DFT results

Q: What does PBEsol give for BaAu2AlGe (F222)?
A: The V/N is 22.3 Å³/atom.

Q: What does HISS give for Sc2PBi (P63/mmc) (+1.5% biaxial strain in the (11-20) plane)?
A: The V/N is 22.9 Å³/atom.